First-principles data

Crystal  Symmetry  Case  Functional  Remark  Result
AlSb  F-43m  Ge on Sb's site, charge -1, no free-carrier scattering, 1e20 defects/cm³  r²SCAN + T-matrix and Boltzmann transport  this method missed its lab check on dopants that give free carriers  lattice thermal conductivity at 300 K (with only the defect's mass change) 42.4 W/(m K)
H-elimination step cyclo[C(CH2CH3)CH2CH2CH2CH]* → cyclo[C(CH2CH3)CH2CH2CHCH]* + H* on an Ru(0001) slab  -  -  rev-vdW-DF2  not checked against measurements  reaction energy (each species adsorbed separately) -0.47 eV
(0001)-oriented 4H-SiC with an otherwise H-saturated surface  -  reaction CH3* + H* → CH2* + H2(g) (elimination from an adsorbed fragment; the group's H leaves with the other site's H, and its C atom bonds to that site) at two neighbouring top atoms (Si-CH3 and Si-H), simulation cell of area 0.98 nm²  transition-state theory on RPBE//r²SCAN+rVV10  not checked against measurements  log10 of the rate constant of crossing the barrier in s⁻¹ (1100 °C) 0.2; log10 of the rate constant of crossing the barrier in s⁻¹ (1350 °C) 2.2; log10 of the rate constant of crossing the barrier in s⁻¹ (1600 °C) 3.7
bare Cu(111)  -  ordered monolayer of the carboxylic acid C12H24O2 (R-COOH → RCOO* + ½ H2, R = undecyl), 3.64 molecules per nm², 1 per cell  rev-vdW-DF2  this kind of calculation missed its lab check  monolayer thickness (from the uncoated surface's top atom to the molecules', not counting H) 12.5 Å